DFT results

Crystal, Space group, Case, Method, Calculated E_gap [eV]
Hg₅S₃Se₂(100) surface, C2, 9.5 Å thick, HISS+SOC, 2.20